Compound  Symmetry  System  Method  Result
Mn3CrLiO8  P-1, No. 2  -  DFT (PBEsol)  total magnetic moment per atom 0.00 μB/atom
HfWSSe3  P3m1, No. 156  -  hybrid DFT (HSE06)  calculated electronic band gap 0.00 eV
GaInO3  Cm, No. 8  shear strain of +0.75% between the [010] and [100] directions  DFT (PBE)  E_strain 0.060 meV atom⁻¹; shear stress 0.237 GPa
NbCu  Cmcm, No. 63  -  DFT (PBEsol)  D(E) averaged from about 0.2 eV below to about 0.2 eV above EF 0.789 states/eV per atom